1. Nb1 Pt5 Si1(112) (#123): r2SCAN+rVV10 surface energy 1.85 J/m²
2. Ge1 Mg1 Na2 O4(010) (#7): DFT (r2SCAN) (remark: on (010), nearest to Mg and O) barrier to splitting adsorbed H2 in r2SCAN 0.42 eV, barrier to splitting gaseous H2 in r2SCAN 0.28 eV, energy of H2's fragments side by side in r2SCAN 0.18 eV, transition-state energy for splitting H2 in r2SCAN 0.28 eV
3. Be4GeSi2BC3N (R3m), interstitial H: a hydrogen-like model (on r2SCAN's band mass) (remark: a hydrogen-like estimate) defect's acceptor level, above the valence-band top 0.03 eV, defect's deepest level, from the nearer band edge 0.03 eV
4. Ba2 Nb5 O9 (#123): DFT (r2SCAN) formation energy -2.83 eV per atom